First-principles data

orthorhombic Cs2As2P (space group Fmmm); HSE06; average distance from P to its 2 nearest neighbors 2.266 angstrom